DFT results

We ran GGA-PBEsol on AlCu6Ge [P4/mmm] and found that its compression modulus is 151 GPa.
When Co4Mn3 [R-3m] is calculated with SevenNet-l3i5 (machine-learned potential), the compression modulus is 318 GPa.